Simulation summary

| compound | symmetry | theory | remark | result |
|---|---|---|---|---|
| CaMnO2 | R-3m | r2SCAN+U | - | largest site-resolved magnetic moment 4.31 Bohr magnetons; magnetisation μ0M 0.00 T; magnetic energy difference ΔE = E_other − EFM (lowest-energy other order) -11 meV per magnetic atom |
| CoRuAlSi | Pmmm | r²SCAN | - | largest site-resolved magnetic moment 0.81 Bohr magnetons; magnetisation μ0M 0.00 T; absolute spin polarisation at the Fermi level 0.00 %; magnetic energy difference ΔE = E_other − EFM (lowest-energy other order) -20 meV per magnetic atom |
| Th₅Pt₂In₄ | Pbam | r²SCAN | the magnetic order is undecided | largest site-resolved magnetic moment 0.14 Bohr magnetons; magnetisation μ0M 0.02 T; absolute spin polarisation at the Fermi level 6 % |
| FeV3N4 | Cm | r²SCAN | - | largest site-resolved magnetic moment 2.89 Bohr magnetons; magnetisation μ0M 0.00 T; absolute spin polarisation at the Fermi level 0.00 %; magnetic energy difference ΔE = E_other − EFM (lowest-energy other order) -36 meV per magnetic atom |